cesium zirconate (Cs2ZrO3) in Cmcm
functional: r2SCAN+rVV10
electron density-of-states effective mass: 1.04 m_0
m*e along the lightest axis: 0.66 m_0
m*e along the heaviest axis: 3.36 m_0
energy separation to the next conduction band at the CBM: 0.98 eV
density of states effective mass of holes mdh: 7.07 m_0
smallest principal effective mass of holes: 1.96 m_0

germanium dichloride (GeCl2) in Pbcn
functional: DFT (r2SCAN)
electron density-of-states effective mass: 0.56 m_0
m*e along the lightest axis: 0.47 m_0
m*e along the heaviest axis: 0.78 m_0
energy separation to the next conduction band at the CBM: 0.42 eV
density of states effective mass of holes mdh: 0.88 m_0
smallest principal effective mass of holes: 0.68 m_0

MgCdO2 in Pna21
functional: DFT (r2SCAN)
electron density-of-states effective mass: 0.29 m_0
m*e along the lightest axis: 0.29 m_0
m*e along the heaviest axis: 0.31 m_0
energy separation to the next conduction band at the CBM: 3.69 eV
density of states effective mass of holes mdh: 10.02 m_0
smallest principal effective mass of holes: 5.15 m_0

BiI2Cl in Immm
functional: r2SCAN+rVV10
electron density-of-states effective mass: 1.24 m_0
m*e along the lightest axis: 0.09 m_0
m*e along the heaviest axis: 24.88 m_0
energy separation to the next conduction band at the CBM: 1.90 eV
density of states effective mass of holes mdh: 2.51 m_0
smallest principal effective mass of holes: 1.06 m_0